We ran DFT-r2SCAN on orthorhombic YbLa<sub>2</sub>H<sub>8</sub> (Immm, No. 71) and found that its volume per atom is 11.3 Å³/atom.